According to transition-state theory on optB88-vdW//r2SCAN+rVV10, the reaction Ru(dmbd)(CO)3 → Ru(dmbd)(CO)3* (between the inhibitors; Ru(dmbd)(CO)3 = tricarbonyl(2,3-dimethylbutadiene)ruthenium) at a full inhibitor layer of (dimethylamino)trimethylsilane (bound by SiMe3(NMe2) → SiC5H14N* + ½ H2; 1.9 per nm²) on bare Ru(0001) (1.57 nm² cell, gas at 10 Pa) (remark: not checked against measurements; from a constrained structure, not a true saddle; the inhibitors move aside, over an unknown barrier; the top may be a constrained point on the way into the layer; with estimated vibrations) has a log10 of the net rate per site in s⁻¹, ignoring competing reactions (150 °C) of -8.9, a log10 of the net rate per site in s⁻¹, ignoring competing reactions (250 °C) of -7.7 and a log10 of the net rate per site in s⁻¹, ignoring competing reactions (350 °C) of -6.8. According to transition-state theory on optB88-vdW//r2SCAN+rVV10, the reaction Ru(tmm)(CO)3 → Ru(tmm)(CO)2* + CO (Ru(tmm)(CO)3 = tricarbonyl(trimethylenemethane)ruthenium) at a full inhibitor layer of butylamine (bound by BuNH2 → C4H11N*; 1.7 per nm²) on amorphous Si3N4 film surface with NH2 and NH site densities of 4.3 and 4.3 nm⁻², respectively (A = 1.16 nm², P = 10 Pa) (remark: not checked against measurements; an unconfirmed saddle; its edge-sharing tetrahedra may be unusually reactive; one patch of a glass that a learned potential made; the reference layer relaxed to a lower form; the slab has a lower form; with estimated vibrations) has a log10 of the net rate per site in s⁻¹, ignoring competing reactions (150 °C) of -11.0, a log10 of the net rate per site in s⁻¹, ignoring competing reactions (250 °C) of -8.9 and a log10 of the net rate per site in s⁻¹, ignoring competing reactions (350 °C) of -7.5. At the transition-state theory on optB88-vdW//r2SCAN+rVV10 level, the reaction [C4H8S]H* + RuO4 → [C4H8S]ORuO2(OH)* at a full inhibitor layer of butanethiol (bound by BuSH → C4H9S* + ½ H2; 6.1 per nm²) on clean Cu(111) (A = 1.48 nm², P = 10 Pa) (remark: not checked against measurements; an unconfirmed saddle; the adsorbed precursor is ionized, so this holds only at about one per cell; with estimated vibrations) shows a log10 of the net rate per site in s⁻¹, ignoring competing reactions (150 °C) of -3.9, a log10 of the net rate per site in s⁻¹, ignoring competing reactions (250 °C) of -3.1 and a log10 of the net rate per site in s⁻¹, ignoring competing reactions (350 °C) of -4.0. According to transition-state theory on optB88-vdW//r2SCAN+rVV10, the reaction MoOCl4 → MoOCl3* + Cl* on bare amorphous Al2O3 substrate (A = 1.11 nm², P = 10 Pa) (remark: r2SCAN+rVV10 missed its lab check on sticking probabilities; one patch of a glass that a learned potential made; the adsorbed molecule has a nearly broken bond) has a log10 of the net rate per site in s⁻¹, ignoring competing reactions (150 °C) of 3.2, a log10 of the net rate per site in s⁻¹, ignoring competing reactions (250 °C) of 4.1, a log10 of the net rate per site in s⁻¹, ignoring competing reactions (350 °C) of 4.1 and a log10 of the net rate per site in s⁻¹, ignoring competing reactions (450 °C) of 4.1. According to transition-state theory on rev-vdW-DF2//r2SCAN+rVV10, the reaction O-H* + HfCp(NMe2)3 → O-Hf(C5H5)(NMe2)2* + HNMe2 (HfCp(NMe2)3 = (cyclopentadienyl)tris(dimethylamido)hafnium) at a full inhibitor layer of acetylacetone (enol) (bound by Hacac + OH* → C5H7O2* + H2O; 3.3 per nm²) on a-HfO2 slab with 6.7 surface OH per nm² (A = 1.19 nm², P = 10 Pa) (remark: not checked against measurements; a higher saddle may lie on the way; a surface atom is drawn up, over an unknown barrier; an unconfirmed saddle; one patch of a glass that a learned potential made; with estimated vibrations) has a log10 of the net rate per site in s⁻¹, ignoring competing reactions (150 °C) of -26.5, a log10 of the net rate per site in s⁻¹, ignoring competing reactions (250 °C) of -22.8 and a log10 of the net rate per site in s⁻¹, ignoring competing reactions (350 °C) of -20.3. At the transition-state theory on r2SCAN+rVV10 level, the reaction O-H* + RuO4 → O-RuO3(OH)* at a full inhibitor layer of 2,2,6,6-tetramethyl-3,5-heptanedione (enol) (bound by Hthd + OH* → C11H19O2* + H2O; 1.4 per nm²) on a-SiO2 slab with 4.1 surface OH per nm² (A = 1.45 nm², P = 10 Pa) (remark: not checked against measurements; one patch of a glass that a learned potential made; the product can fall back, so it assumes a further step that takes 1 s; the reference layer relaxed to a lower form; the slab has a lower form; with estimated vibrations) shows a log10 of the net rate per site in s⁻¹, ignoring competing reactions (150 °C) of -19.8, a log10 of the net rate per site in s⁻¹, ignoring competing reactions (250 °C) of -18.3 and a log10 of the net rate per site in s⁻¹, ignoring competing reactions (350 °C) of -17.3. According to transition-state theory on rev-vdW-DF2//r2SCAN+rVV10, the reaction HfCl4 → HfCl3* + Cl* at a full inhibitor layer of aniline (bound by aniline → C6H6N* + ½ H2; 2.6 per nm²), less one molecule per cell, on bare Mo(110) (1.54 nm² cell, gas at 10 Pa) (remark: not checked against measurements; the product can fall back, so it assumes a further step that takes 1 s; with estimated vibrations) has a log10 of the net rate per site in s⁻¹, ignoring competing reactions (150 °C) of 0.5, a log10 of the net rate per site in s⁻¹, ignoring competing reactions (250 °C) of 0.4 and a log10 of the net rate per site in s⁻¹, ignoring competing reactions (350 °C) of 0.4. At the transition-state theory on r2SCAN+rVV10 level, the reaction HfCl4 → HfCl3* + Cl* at a full inhibitor layer of pentanenitrile (bound by BuCN → C5H8N* + ½ H2; 2.7 per nm²) on bare W(110) (1.48 nm² cell, gas at 10 Pa) (remark: not checked against measurements; from a constrained structure, not a true saddle; the product can fall back, so it assumes a further step that takes 1 s; the top may be a constrained point on the way into the layer; with estimated vibrations) shows a log10 of the net rate per site in s⁻¹, ignoring competing reactions (150 °C) of -2.2, a log10 of the net rate per site in s⁻¹, ignoring competing reactions (250 °C) of -4.5 and a log10 of the net rate per site in s⁻¹, ignoring competing reactions (350 °C) of -6.0. At the transition-state theory on optB88-vdW//r2SCAN+rVV10 level, the reaction Hf(OiPr)4 → Hf(OiPr)3* + OiPr* (Hf(OiPr)4 = tetraisopropoxohafnium) on a-Ta2O5 slab with 4.7 surface OH per nm² (A = 1.27 nm², P = 10 Pa) (remark: r2SCAN+rVV10 missed its lab check on sticking probabilities; crowded by its periodic images; one patch of a glass that a learned potential made; the adsorbed molecule has a nearly broken bond; the product can fall back, so it assumes a further step that takes 1 s; the saddle may be that of another motion; the slab has a lower form; with estimated vibrations) shows a log10 of the net rate per site in s⁻¹, ignoring competing reactions (150 °C) of 4.1, a log10 of the net rate per site in s⁻¹, ignoring competing reactions (250 °C) of 4.0, a log10 of the net rate per site in s⁻¹, ignoring competing reactions (350 °C) of 3.9 and a log10 of the net rate per site in s⁻¹, ignoring competing reactions (450 °C) of 3.2. According to transition-state theory on optB88-vdW//r2SCAN+rVV10, the reaction N-H* + SiMe3(NMe2) → N-SiMe3* + HNMe2 (SiMe3(NMe2) = (dimethylamino)trimethylsilane) on TiN(111) surface with 1 ML of NH at the lattice positions of the next N layer (A = 0.93 nm², P = 10 Pa) (remark: r2SCAN+rVV10 missed its lab check on sticking probabilities) has a log10 of the net rate per site in s⁻¹, ignoring competing reactions (150 °C) of -27.0, a log10 of the net rate per site in s⁻¹, ignoring competing reactions (250 °C) of -22.7, a log10 of the net rate per site in s⁻¹, ignoring competing reactions (350 °C) of -19.7 and a log10 of the net rate per site in s⁻¹, ignoring competing reactions (450 °C) of -17.6.